DFT results

Crystal	Case	Functional	Shortest Mg–B bond length, q = +2 [Å]	Shortest Mg–N bond length, q = +1 [Å]	Shortest Mg–N bond length, q = 0 [Å]
c-boron nitride	Mg at an interstitial site	DD-RSH-CAM	1.80	1.77	1.75